First-principles data

crystal & symmetry & system & functional & remark & E$_{form}$ [eV] \\
\hline
ZnAl$_2$ & P-3m1, #164 & neutral carbon interstitial (C$_\text{i}$), 24-atom cell, Zn-rich & PET-MAD-S 1.6 (machine-learned potential) & - & 1.47 \\
HfNb2VC4 & R3m & neutral V vacancy, 32-atom cell, from the pure elements & r2SCAN+SOC & doubtful: it includes the strain energy of another functional's geometry & 5.58 \\
VMoS$_2$Se$_2$ & P-6m2, #187 & neutral molybdenum-on-vanadium antisite (Mo$_\text{V}$), 24-atom cell, from the pure elements & PBE+D3(BJ) & - & 0.25 \\
Zr$_3$CN$_2$ & I4/mmm, #139 & neutral nitrogen monovacancy (V$_\text{N}$), 30-atom cell, from the pure elements & PBEsol & - & 3.47 \\
Tl$_3$NbS$_2$Se$_2$ & Fmm2, #42 & neutral sulfur-on-thallium antisite (S$_\text{Tl}$) (6-fold site), 32-atom cell, from the pure elements & PET-OMat-S (machine-learned potential) & - & 1.21 \\
rock-salt lead telluride & - & neutral lead monovacancy (V$_\text{Pb}$), 32-atom cell, Te-rich & SevenNet-0 (machine-learned potential) & - & 0.10 \\
LiSrTiH6 & F-43m & neutral Ti vacancy, 36-atom cell, from the pure elements & PET-OMat-S+D3(BJ) (machine-learned potential) & - & 4.67 \\
magnesium orthogermanate & P-3m1, #164 & neutral lithium interstitial (Li$_\text{i}$), 28-atom cell, from the pure elements & PBE & - & 0.17 \\